Simulation summary

Fm-3m CeO2(111) on R-3m Bi2Te2Se(0001) was studied in r2SCAN+rVV10 with HSE06 band edges, where its hole barrier from CeO$_{2}$ into Bi$_{2}$Te$_{2}$Se equals -1.99 eV and its electron barrier from Bi$_{2}$Te$_{2}$Se into CeO$_{2}$ equals 1.19 eV.

VNi$_{3}$(101) (I4/mmm) on a NaMgAs(101) (P4/nmm) substrate, fit 3 was studied in r2SCAN+rVV10, where its shortest distance across the interface equals 2.43 angstrom and its potential step due to the interface dipole equals 2.45 eV.

Within r2SCAN+rVV10, MoP(10-10) (P-6m2) on a Ca$_{3}$SiO(001) (Pnma) substrate is found to have a shortest distance across the interface of 2.78 angstrom and a potential step due to the interface dipole of 3.13 eV.

the Y$_{0.6}$B$_{0.4}$O$_{1.5}$–4H-SiC interface was studied in DFT-r2SCAN (remark: a learned potential made the glass), where its mass density of the insulator equals 4.19 g cm⁻³ and its relative permittivity of the insulating film at optical frequencies equals 3.25.

Within r2SCAN with HSE06 band edges, Cr on InGaP$_{2}$(110) (remark: this method failed a lab check: a barrier's change between two contacts on one III–V crystal; this method failed a lab check: a barrier's change between two nitrides or other such compounds on Si or Ge) is found to have a Φ$_{Bn}$ of 0.732 eV and a Φ$_{Bp}$ of 1.00 eV.

TiN(100) (Fm-3m) on a Si(100) (Fd-3m) substrate, fit 4 was studied in r2SCAN+rVV10, where its shortest distance across the interface equals 2.53 angstrom and its potential step due to the interface dipole equals -2.27 eV.

Im-3m Nb(100) on P-1 HfZrO4(110) [baddeleyite (110)], fit 4 was studied in r2SCAN+rVV10 (remark: this method failed a lab check: work of separation), where its W$_{sep}$ equals 2.15 J m-2.

Within r2SCAN+rVV10, Ca$_{2}$Si(001) (Pnma) on a TbN(100) (Fm-3m) substrate is found to have a W$_{sep}$ of 0.989 J m-2, a shortest distance across the interface of 1.86 angstrom and a potential step due to the interface dipole of -0.352 eV.

Within DFT-r2SCAN, a CoSn gate on ZrO$_{2}$ (remark: a learned potential made the glass; this method failed a lab check: effective work function on HfO₂) is found to have an effective metal work function of 4.30 eV.

the W(111) (Im-3m)/K$_{2}$O(111) (Fm-3m) interface was studied in r2SCAN+rVV10 with HSE06 band edges (remark: this method failed a lab check: a barrier's change between two metals on one substrate), where its Φ$_{Bn}$ equals -0.0286 eV and its Φ$_{Bp}$ equals 3.24 eV.

Within r2SCAN+rVV10, a stack of two SiP monolayers is found to have a work of separation W$_{sep}$ of 0.253 J m-2, a shear stiffness of 17.8 GPa/nm and a spacing between the closest atomic planes of the two layers of 2.27 angstrom.

Fd-3m Lu2Ti2O7(110) on F-43m ZnSe(110) was studied in r2SCAN+rVV10 with HSE06 band edges, where its hole barrier from Lu$_{2}$Ti$_{2}$O$_{7}$ into ZnSe equals -2.33 eV and its electron barrier from ZnSe into Lu$_{2}$Ti$_{2}$O$_{7}$ equals -0.398 eV.